First-principles data

r2SCAN predicts that N substituting for O (4-fold site) in H2FeSO5 (C2/c) (1 in 20) has a calculated energy of the lowest unoccupied state relative to the highest occupied state of 0.117 eV.